DFT results

Calculations on ZnSiN2 [P3m1] with PBEsol yield a Debye temperature from elastic constants of 672.6 K.